Simulation summary

At the DFT (PBE) level, RuCoNi2 (F-43m) shows a net spin moment of 1.06 Bohr magnetons per atom. At the HSE03 level, Co3Cu3Cd2N2 (P-4m2) (+2.4% biaxial strain in the (001) plane) shows a net spin moment of 0.47 Bohr magnetons per atom. At the PBE+U level, La3Co5ZrO14 (P1) shows a net spin moment of 0.17 Bohr magnetons per atom. According to PBE+D3(BJ), MoVS2Se2 (P-6m2) (+1.2% equibiaxial strain in (0001)) has a net spin moment of 0.15 Bohr magnetons per atom. According to DFT (r2SCAN), TiV3O8 (Pmmm) has a net spin moment of 0.25 Bohr magnetons per atom. At the DFT (PBE) level, Fe2Co4CdSi (R-3m) (fixed Fe2Co4ZnSi cell) shows a net spin moment of 1.25 Bohr magnetons per atom. According to DFT (r2SCAN), a 2D sheet of VOBr has a net spin moment of 0.67 Bohr magnetons per atom. According to PW91, RuCo (P3m1) has a net spin moment of 0.58 Bohr magnetons per atom. At the MS2 level, K2MoCl6 (Fm-3m) shows a net spin moment of 0.22 Bohr magnetons per atom. According to DFT (PBEsol), CaZrMn2Co2 (Imm2) (+1% equibiaxial strain in (001)) has a net spin moment of 0.84 Bohr magnetons per atom. Experimentally, Ni (bcc, Im-3m) has a saturation moment per atom of 0.52 μB (film under 3.5 nm thick on GaAs(001)). According to DFT (r2SCAN), bcc Ni has a net spin moment of 0.62 Bohr magnetons per atom. At the DFT (PBEsol) level, Zr2Ti2CrN5 (Immm) (+1.5% uniaxial strain parallel to [100]) shows a net spin moment of 0.27 Bohr magnetons per atom. At the DFT (PBEsol) level, Pb2Mn2PAs (Pmm2) shows a net spin moment of 0.00 Bohr magnetons per atom. According to DFT (PBE), FeTaS4 (Cmmm) (+1% biaxial strain in the (001) plane, other dimensions held) has a net spin moment of 0.00 Bohr magnetons per atom. According to DFT (PBEsol), MnVO4 (Cmmm) has a net spin moment of 0.53 Bohr magnetons per atom. According to PBE+U, BaFe2V2O9 (Cmc21) has a net spin moment of 0.00 Bohr magnetons per atom.